Relaxed structures from a DFT study of a Ge dangling bond (backed by three Ge) near the interface of GeO2 on Ge(110)

They can include metastable forms and reference structures, such as a clean host or a free molecule. Learned potentials proposed many of the starting structures, and made any amorphous part.

A reaction's end (Ge127H5O71, net moment 1 μB), relaxed in HSE06:
203
Lattice="11.3532 0 0 0 12.0419 0 -0.2367 0.3268 27.2834" pbc="T T T"
Ge 7.508 8.163 0.116
O 5.692 8.188 0.15
Ge 2.777 2.1 0.713
Ge 1.295 0.153 0.846
Ge 8.53 6.068 0.75
Ge 2.599 6.176 0.79
Ge 2.594 10.089 0.814
Ge 7.243 3.982 0.911
Ge 1.336 4.067 0.895
Ge 8.515 10.204 0.889
Ge 7.08 0.119 0.951
Ge 8.642 1.957 0.978
Ge 1.145 8.134 1.055
Ge 4.239 2.12 2.728
Ge 4.226 6.116 2.711
Ge 5.566 0.073 2.845
Ge 5.691 4.104 2.826
Ge 4.128 10.119 2.796
Ge -0.009 0.059 2.935
Ge -0.014 4.131 2.94
Ge 9.867 6.104 2.85
Ge 5.594 8.147 2.87
Ge 9.826 10.157 2.94
Ge 9.992 2.094 2.972
Ge 11.21 8.141 3.073
Ge 7.002 0.095 4.85
Ge 2.812 2.112 4.773
Ge 2.84 6.115 4.804
Ge 1.418 0.083 4.899
Ge 8.445 2.098 4.872
Ge 1.411 4.124 4.906
Ge 7.027 4.109 4.88
Ge 8.438 6.113 4.857
Ge 1.393 8.104 4.95
Ge 7.014 8.123 4.894
Ge 2.804 10.109 4.869
Ge 8.419 10.143 4.915
Ge 4.195 2.108 6.819
Ge 4.222 6.119 6.849
Ge -0.051 0.094 6.871
Ge 5.612 0.105 6.856
Ge 9.884 2.102 6.861
Ge -0.05 4.116 6.882
Ge 5.625 4.106 6.88
Ge 9.872 6.113 6.87
Ge -0.053 8.111 6.919
Ge 5.641 8.116 6.938
Ge 4.223 10.116 6.866
Ge 9.882 10.122 6.879
Ge 2.76 2.105 8.822
Ge 2.774 10.118 8.849
Ge 7.064 12.138 8.828
Ge 8.479 2.105 8.864
Ge 1.359 4.126 8.89
Ge 7.06 4.108 8.871
Ge 2.792 6.119 8.856
Ge 8.482 6.113 8.908
Ge 1.36 8.106 8.91
Ge 8.469 10.118 8.883
Ge 1.354 12.13 8.877
Ge 7.056 8.106 8.956
Ge 4.204 2.096 10.803
Ge 5.615 4.102 10.845
Ge 4.233 10.107 10.815
Ge 5.62 12.128 10.792
Ge 9.905 2.132 10.857
Ge -0.047 4.139 10.908
Ge 4.202 6.102 10.876
Ge -0.034 8.116 10.927
Ge 9.888 10.102 10.874
Ge -0.069 12.128 10.882
Ge 9.851 6.125 10.966
Ge 5.632 8.104 10.98
Ge 7.152 12.132 12.688
Ge 2.778 2.071 12.794
Ge 8.453 2.137 12.815
Ge 2.901 10.149 12.841
Ge 1.407 12.086 12.834
Ge 1.358 4.078 12.92
Ge 6.934 4.101 12.899
Ge 2.789 6.1 12.892
Ge 1.449 8.144 12.893
Ge 8.484 10.081 12.87
Ge 8.363 6.112 12.976
Ge 6.975 8.15 13.083
Ge 5.863 0.26 14.695
Ge 9.853 1.943 14.807
Ge 4.19 2.031 14.785
Ge -0.043 8.065 14.83
Ge 4.353 10.378 14.838
Ge -0.057 12.012 14.789
Ge 11.188 4.004 14.875
Ge 5.432 4.142 14.89
Ge 9.893 6.078 14.906
Ge 9.891 10.039 14.855
Ge 4.128 6.239 14.962
Ge 5.502 8.256 15.174
O 7.023 0.351 16.08
O 3.099 1.622 16.13
O 6.718 3.976 16.105
H 9.008 10.032 16.104
O 3.13 10.697 16.071
O 3.009 6.233 16.343
O 0.827 4.068 16.352
O 0.785 8.096 16.404
O 0.781 11.968 16.352
O 9.078 6.335 16.476
Ge 8.457 1.222 16.671
Ge 2.467 12.155 16.744
O 6.109 8.17 16.853
H 6.324 11.433 17.212
Ge 2.017 7.29 17.304
O 5.615 10.896 17.618
O 9.224 12.067 17.742
O 11.122 1.93 17.761
Ge 6.902 3.698 17.811
O 7.998 2.37 17.912
Ge 0.245 3.58 17.922
Ge 9.142 5.813 18.134
O 2.889 8.558 18.1
Ge 6.085 9.335 18.184
O 2.726 0.223 18.452
O 10.264 4.543 18.457
O 7.568 5.14 18.516
O 5.428 3.198 18.595
O 1.311 6.312 18.559
Ge 10.418 0.72 18.812
O 7.708 9.272 18.824
O 1.535 3.6 19.075
O 9.477 7.126 19.24
O 0.15 11.534 19.399
O 3.831 5.278 19.468
Ge 2.094 5.153 19.61
O 5.075 9.052 19.576
Ge 3.365 8.881 19.744
Ge 1.83 11.718 19.838
Ge 4.803 3.945 20.037
Ge 8.264 8.123 20.001
O 9.867 1.648 20.163
O 2.47 10.212 20.408
O 6.938 7.098 20.464
O 3.135 7.629 20.921
O 3.681 3.068 21.016
O 6.184 4.357 21.003
O 1.95 0.836 21.128
O 1.534 5.401 21.234
O 7.511 0.751 21.345
O 8.773 8.994 21.431
O 4.677 0.506 21.634
Ge 9.013 1.571 21.651
Ge 6.694 5.879 21.653
Ge 3.337 1.587 21.851
Ge 1.989 6.894 21.992
O 8.744 3.2 22.125
O 0.555 7.852 22.208
O 6.286 10.412 22.164
Ge 6.221 12.152 22.315
O 5.332 6.438 22.606
O 8.097 5.712 22.684
Ge 7.699 9.541 22.708
O 10.031 0.894 22.88
O -0.022 10.457 23.048
O 2.918 1.873 23.518
Ge 8.666 4.26 23.48
O 2.705 6.482 23.53
Ge 0.22 8.841 23.593
O 7.172 8.233 23.699
O 8.536 10.687 23.694
Ge 10.086 11.456 23.75
O 6.361 0.736 23.939
Ge 5.723 7.337 24.03
O 10.235 4.538 24.188
O 4.598 3.884 24.386
O 10.149 8.247 24.449
O 7.473 3.76 24.659
O 4.443 8.358 24.658
O 1.561 8.72 24.733
Ge 3.1 3.068 24.776
O 1.787 4.221 24.798
Ge 2.096 7.063 25.044
H 3.964 12.311 25.045
O 0.159 2.132 25.132
Ge 0.109 3.885 25.245
Ge 5.985 4.458 25.261
O 6.134 6.198 25.277
Ge 5.438 12.186 25.317
O 10.46 11.656 25.426
O 0.535 6.337 25.514
O 5.908 10.506 25.555
Ge 10.489 7.337 25.906
H 7.635 8.495 25.914
Ge 4.712 9.352 26.086
Ge 10.826 1.066 26.346
O 3.238 2.301 26.345
O 3.109 6.795 26.438
O 9.246 6.292 26.496
O 3.309 10.234 26.591
O 5.958 0.948 26.767
O 9.32 1.861 26.791
O 5.77 4.067 26.932
O -0.183 4.171 26.953
H 9.311 10.786 27.076
O 10.896 8.472 27.17
